1. CoH<sub>2</sub>F<sub>4</sub>(HF<sub>2</sub>) (#2): r²SCAN+U E<sub>form</sub> -1.81 eV per atom
2. Y<sub>2</sub>BrCl<sub>2</sub> (#12): HSEsol E<sub>form</sub> -1.98 eV per atom
3. NaCl (#63): r2SCAN E<sub>form</sub> -2.02 eV per atom [lab value: NaCl (cubic, Fm-3m): formation enthalpy -411.3 kJ/mol (298 K)]
4. BaBiO<sub>2</sub>F (#51): r²SCANh E<sub>form</sub> -2.47 eV per atom
5. Lu<sub>2</sub>SnTe<sub>4</sub> (#227): r²SCAN+rVV10 E<sub>form</sub> -1.08 eV per atom
6. LiZrPtTl (#216): r²SCAN+rVV10 E<sub>form</sub> -0.65 eV per atom
7. NaOs2O4 (P-1): r²SCAN+rVV10 E<sub>form</sub> -1.07 eV per atom
8. BiI3-type FeCl<sub>3</sub>: r2SCAN E<sub>form</sub> -1.09 eV per atom [lab value: formation enthalpy -95.8 kcal/mol, or -1.04 eV/atom (molysite)]
9. Ba5Cd2Sb4O2 (C2/m): r2SCAN E<sub>form</sub> -1.54 eV per atom
10. BaPtC2 (P4/nmm): r²SCAN+rVV10 E<sub>form</sub> -0.34 eV per atom
11. rock-salt SnSe (Fm-3m): PBE E<sub>form</sub> -0.43 eV per atom [lab value: SnSe (Pnma): formation enthalpy -88.7 kJ/mol]
12. ordered Hg<sub>0.25</sub>Cd<sub>0.75</sub>Te (#215): HSEsol E<sub>form</sub> -0.47 eV per atom
13. vacancy-ordered double perovskite Cs<sub>2</sub>PbCl<sub>6</sub>: r²SCAN+U E<sub>form</sub> -1.60 eV per atom
14. Li<sub>5</sub>Fe<sub>2</sub>O<sub>7</sub> (#15): r²SCAN+U E<sub>form</sub> -1.82 eV per atom
15. LiBO2 (P41212): r2SCAN E<sub>form</sub> -2.53 eV per atom [lab value: LiBO2 (P21/c): formation enthalpy -246 kcal/mol (polycrystal, 298 K, solution calorimetry)]
16. AgYTe<sub>2</sub> (#156): r2SCAN E<sub>form</sub> -1.08 eV per atom
17. TiNb<sub>2</sub> (#123): PBE E<sub>form</sub> 0.05 eV per atom
18. AlWReO<sub>8</sub> (#156): r²SCAN+rVV10 E<sub>form</sub> -2.27 eV per atom
19. ordered FeI<sub>0.5</sub>Br<sub>1.5</sub> (#1): PBE+U E<sub>form</sub> -0.66 eV per atom
20. ScWCl<sub>6</sub> (#225): r²SCANh E<sub>form</sub> -1.52 eV per atom
21. TaV2H2 (P-6m2): r2SCAN E<sub>form</sub> -0.15 eV per atom
22. ZnFeMoO<sub>4</sub> (#74): r²SCAN+U E<sub>form</sub> -1.79 eV per atom
23. KHClF (#46): r2SCAN E<sub>form</sub> -1.94 eV per atom
24. NaSrUTe<sub>3</sub> (#12): PBE E<sub>form</sub> -1.07 eV per atom
25. (NS2F2)(BF4) (Imm2): r²SCAN+D4 E<sub>form</sub> -1.74 eV per atom
26. K<sub>2</sub>HgSiTe<sub>4</sub> (#121): HSE06 E<sub>form</sub> -0.64 eV per atom
27. Y<sub>2</sub>Mg<sub>5</sub>Ga<sub>2</sub> (#38): r2SCAN E<sub>form</sub> -0.27 eV per atom
28. LaAcFe<sub>2</sub>O<sub>6</sub> (#148): r²SCAN+U E<sub>form</sub> -2.84 eV per atom
29. CoIr<sub>2</sub>Pd<sub>2</sub> (#164): r2SCAN E<sub>form</sub> 0.02 eV per atom
30. LiFeNi<sub>2</sub> (#225): r2SCAN E<sub>form</sub> -0.03 eV per atom
31. CeB2C (R-3m): r2SCAN E<sub>form</sub> -0.60 eV per atom
32. TaO<sub>2</sub>Cl<sub>2</sub> (#13): r²SCAN+rVV10 E<sub>form</sub> -2.18 eV per atom